Calculated properties

Compound, Space group, Theory, Formation energy [eV/atom]
RuNiSi₄, No. 166, DFT-PBEsol, -0.4